DFT results

PbMgTeO6 (P4_2nm) by HSE06 -> theoretical E_gap 1.99 eV
TbRuAsO (P4/nmm), (001) surface by RPBE -> DFT-RPBE adsorption energy E_ads of H -0.61 eV
Cs2PbSnTe4 (P-1) by r2SCAN+rVV10 -> magnetic moment per atom 0.00 μ_B/atom
TlTa7O19 (P-6c2) by r²SCAN -> magnetic moment per atom 0.00 μ_B/atom
Cu3P4S3I3 (Pnma) by r2SCAN+rVV10 -> cell volume per atom 25.7 A^3/atom
ZrPtGa2 (Cmcm) by r²SCAN -> bulk modulus K 155 GPa
NaBa4B3N6 (Im-3m) by PBEsol -> shear modulus of elasticity 32 GPa, Young's modulus 83 GPa
Zn8Be24PdTe31 (R3m) by r²SCAN -> density ρ 5.24 g cm⁻³, decomposition energy (negative if stable) 57 meV/atom, cohesive energy of the solid 3.21 eV per atom
orthorhombic iron(III) molybdate, element: O by r2SCAN+U -> O vacancy formation energy E_vac at the surface 3.56 eV
BiFeO3 (bismuth iron oxide) (Pcca), (010)-oriented surface by r2SCAN+U -> E_surf 0.73 J m-2
HfVAlC (P6_3mc) by PBEsol -> density ρ 8.03 g cm⁻³, decomposition energy (negative if stable) 104 meV/atom, total density of states (TDOS) at EF 0.38 per eV per atom
La3Lu3MoSn2 (21-30) surface (P-62m) by r²SCAN -> E_surf 1.07 J m-2
BN (boron nitride) (P3m1) by r2SCAN+rVV10 -> formation energy per atom -1.38 eV per atom; vs experimental value: BN (hexagonal, P63/mmc): formation enthalpy -60.7 kcal/mol, or -1.32 eV/atom (298 K, combustion calorimetry)
LaNi2As2 (Imm2) by r²SCAN -> density ρ 7.49 g cm⁻³, cohesive energy of the solid 4.69 eV per atom, total density of states (TDOS) at EF 0.465 per eV per atom
EuMg8Hg23Te32 (P-42m) by r2SCAN+rVV10 (remark: the magnetic order is undecided) -> magnetic moment per atom 0.11 μ_B/atom
LaAg2Sb2 (Cmcm) by r2SCAN+rVV10 -> magnetic moment per atom 0.00 μ_B/atom
Na3ScF6 (sodium hexafluoroscandate) (Ia-3) by r2SCAN+rVV10 -> formation energy per atom -3.54 eV per atom
Rb3As2Cl9 (P-3m1), S on Cl's site by r2SCAN+rVV10 -> room-temperature spectral width of the acceptor emission 0.44 eV, Huang-Rhys factor of the defect 18.8
TlNdSe2 (R-3m) by r2SCANh -> formation energy per atom -1.66 eV per atom
CaAgAsS3 (P2_13) by r²SCAN -> theoretical E_gap 2.97 eV
NbMoPS2 (Pnma) by r²SCAN -> cell volume per atom 17.9 A^3/atom
PbLu15W7TcO48 (P1) by r2SCANh -> cell volume per atom 12.0 A^3/atom
Ba6Si2O (P2_1/c) by HSE06 -> theoretical minimum direct energy gap 0.33 eV
Ag2SnCl4 (Fmm2) by HSE06 with spin-orbit coupling where it matters, averaged at 300 K, over all directions -> average effective mass of holes with the HSE06 hybrid functional 0.54 mₑ
RbSbS3 (P2_1) by r2SCAN+rVV10 -> bulk modulus K 19 GPa
Sc4Se5 (001) surface (I4/m) by r²SCAN -> r2SCAN energy change on adsorption of H2 without dissociation -0.16 eV
Th3MnSi5 (P-62c) by r²SCAN -> magnetic moment per atom 0.00 μ_B/atom
CaCuF4 (I4/mcm) by HSE06 -> theoretical E_gap 5.64 eV
Zn3As2 (trizinc diarsenide) (P-3m1) by r2SCAN+rVV10 -> density ρ 6.37 g cm⁻³, cohesive energy of the solid 2.34 eV per atom, total density of states (TDOS) at EF 0.199 per eV per atom; vs experimental value: Zn3As2 (phase not stated): density 5.578 g/cm³ (300 K, pycnometry)
Hf5Au10Zn3In2 (I4/mmm) by r²SCAN -> shear modulus of elasticity 24 GPa, Young's modulus 69 GPa
ZrAu (P4/mmm) by r²SCAN -> cell volume per atom 20.1 A^3/atom
NdCoGe (P4/nmm) by r2SCAN+rVV10 -> area-averaged γ of the equilibrium crystal shape (ECS) 1.17 J m-2, equilibrium morphology flatness 1.88, elongation of the Wulff polyhedron 1, 5 nm particle formation energy -0.414 eV per atom